SevenNet-0 (machine-learned potential) predicts that an Al-on-Si substitution (site 5 of 5) in trigonal GeSi₁₁ (P31m, no. 157) (sublattice concentration 1/66) has a substitution energy E_sub of 0.15 eV. DFT-PBEsol predicts that Er substituting for Y (next to 1 Sn, 6 Y and 7 Zn) in Y4Zn3Sn (R-3m) (1 in 16) has a substitution energy E_sub of -0.06 eV. SG4 predicts that an Al-on-In substitution in MAX-phase Zr₂InN (sublattice concentration 1/8) (remark: doubtful: it includes the strain energy of another functional's geometry) has a substitution energy E_sub of 0.14 eV. DFT-HSE06 predicts that a Si-on-Ge substitution (site 1 of 3) in BaSi2-type barium digermanide (sublattice concentration 1/32) (remark: doubtful: it includes the strain energy of another functional's geometry) has a substitution energy E_sub of 0.30 eV. DFT-HSE06 predicts that a Nb-on-Mo substitution (site 3 of 5) in tetragonal TaWMo₁₄ (P4/mmm, no. 123) (sublattice concentration 1/28) has a substitution energy E_sub of -0.46 eV. optPBE-vdW gives Al substituting for Ga in MgPd2Ga (P63/mmc) (1 in 8) (remark: doubtful: it includes the strain energy of another functional's geometry) a substitution energy E_sub of -0.39 eV. AM05 gives a Bi-on-Hf substitution in rhombohedral CaLa₂HfO₆ (R3, no. 146) (sublattice concentration 1/4) (remark: doubtful: it includes the strain energy of another functional's geometry) a substitution energy E_sub of 8.20 eV. PET-OMat-S+D3(BJ) (machine-learned potential) gives a P-on-Al substitution in beta-aluminum titanate (sublattice concentration 1/12) a substitution energy E_sub of 5.14 eV. DFT (LDA) predicts that a Bi-on-Cd substitution (site 2 of 2) in tetragonal Cd₂GeSiP₄ (I-4, no. 82) (sublattice concentration 1/10) has a substitution energy E_sub of 2.25 eV. r2SCAN+SOC predicts that a Br-on-Se substitution in tetragonal Pd₈Zn₂Se (P4/mmm, no. 123) (sublattice concentration 1/4) (remark: doubtful: it includes the strain energy of another functional's geometry) has a substitution energy E_sub of 1.49 eV. DFT-r2SCAN predicts that a Sn-on-Zn substitution in hexagonal Sc₂ZnAl₃ (P6₃/mmc, no. 194) (sublattice concentration 1/6) has a substitution energy E_sub of 0.40 eV. r2SCAN+rVV10 gives Mg substituting for Al in L12 TiAl3 (Pm-3m) (1 in 24) a substitution energy E_sub of 0.56 eV. DFT-PBEsol predicts that a Ru-on-Fe substitution in tetragonal FeIr₇ (I4/mmm, no. 139) (sublattice concentration 1/4) has a substitution energy E_sub of 0.15 eV. MACE-MPA-0 (machine-learned potential) gives a Cd-on-Sb substitution (5-fold site) in orthorhombic La₂PtNi₄Sb₃ (C222, no. 21) (sublattice concentration 1/9) a substitution energy E_sub of 1.64 eV. PET-MAD-S 1.6 (machine-learned potential) gives Ag substituting for Pt (6-fold site) in Y6Pt13Ga4 (Im-3m) (1 in 26) a substitution energy E_sub of 2.34 eV. rVV10 gives Br substituting for Se in Pt5S8Se2 (P-3m1) (1 in 6) a substitution energy E_sub of 0.26 eV. DFT-HSE06 gives a Hg-on-Cu substitution in tetragonal Cu₂MnGeS₄ (I-42m, no. 121) (sublattice concentration 1/8) (remark: doubtful: it includes the strain energy of another functional's geometry) a substitution energy E_sub of 2.12 eV. PET-OMAD-S (machine-learned potential) gives In substituting for Zn (site 2 of 2) in ZrPd5Zn4 (P4/mmm) (1 in 16) a substitution energy E_sub of 0.33 eV. DFT-PBEsol predicts that a Zn-on-Ge substitution (5-fold site) in orthorhombic La₂ScRh₄Ge₃ (C222, no. 21) (sublattice concentration 1/9) has a substitution energy E_sub of 1.42 eV. DFT-HSE06 predicts that Br substituting for Te in PdTeI (P42/mmc) (1 in 8) (remark: doubtful: the cells may differ in a second way, such as a distortion that only some of them made, so their differences needn't come from the stated change) has a substitution energy E_sub of 0.18 eV. r2SCAN+D3(BJ) gives a Ta-on-vanadium substitution in 2H-vanadium disulfide (P6₃/mmc, no. 194) (sublattice concentration 1/8) a substitution energy E_sub of -0.47 eV. DFT-PBEsol gives a S-on-N substitution in hexagonal Ti₄InGeN₂ (P-6m2, no. 187) (sublattice concentration 1/8) a substitution energy E_sub of 2.27 eV. r2SCAN+SOC predicts that Ca substituting for Zr in rock-salt ZrN (Fm-3m) (1 in 27) (remark: doubtful) has a substitution energy E_sub of 0.84 eV. DFT-HSE06 gives a Be-on-Sn substitution in tetragonal tin disulfide (I4₁/amd, no. 141) (sublattice concentration 1/8) (remark: doubtful: it includes the strain energy of another functional's geometry) a substitution energy E_sub of 2.02 eV.